Task: estimate the RPBE at r2SCAN's lattice result for C on N's site next to a vacancy of N in wurtzite AlN (P63mc) (charge +2, Cs symmetry).
Answer: ⟨d(C–Al)⟩ over 2 Al neighbors of the defect C 1.879 angstrom